{"formula": "triclinic calcium vanadium oxide (CaV13O18)", "sg": "P1", "xc": "r2SCAN+U", "volume per atom [Å3/atom]": 10.7}
{"formula": "A15 Nb3Bi", "xc": "r2SCAN+rVV10", "volume per atom [Å3/atom]": 19.0}
{"formula": "Sc3GeS2", "sg": "Immm", "xc": "r2SCAN+rVV10", "volume per atom [Å3/atom]": 18.7}
{"formula": "Ho2NiMnO6 double perovskite", "xc": "r2SCAN+U", "volume per atom [Å3/atom]": 10.7}